Calculations on a free-standing (011) slab of polar orthorhombic (Pca21) ZrO2 with 6 cation layers (polar axis c, with 3 H2O taken up on each face and 1 × (H⁺ taken off on the positive face and H⁺ added on the negative face) per 38 Å² cell) with r²SCAN+rVV10 (remark: not checked against measurements; some molecules are loosely bound and turn easily; sensitive to the arrangement of H; the k-mesh can miss a band edge) yield an electron affinity E_vac − EC (bulk EC, surface with positive bound polarization charge) of 1.69 eV and a bulk-referenced electron affinity (negative polarization face) of 2.46 eV.

Calculations on a free-standing (111) slab of polar orthorhombic (Pca21) HfO2 with 6 cation layers (polar axis c, with 1 × (OH⁻ added on the positive face and H⁺ added on the negative face) per 45 Å² cell) with r²SCAN+rVV10 (remark: not checked against measurements; sensitive to the arrangement of H; the k-mesh can miss a band edge) yield an electron affinity E_vac − EC (bulk EC, surface with positive bound polarization charge) of 2.08 eV and a bulk-referenced electron affinity (negative polarization face) of 1.52 eV.

Calculations on a slab model of the monoclinic Hf0.5Zr0.5O2 (110) surface (P21/c, free-standing, 8 cation layers) (Hf and Zr in alternate planes, with 3 NH3 taken up on each face per 38 Å² cell) with one-shot HSE06 on r²SCAN+rVV10 orbitals and geometries (remark: not checked against measurements; some molecules are loosely bound and turn easily; sensitive to the arrangement of H; the k-mesh can miss a band edge) yield a χ (from bulk CBM, face with higher E_vac) of 0.77 eV and an electron affinity from the bulk CBM at the surface with the lower vacuum level of 0.72 eV.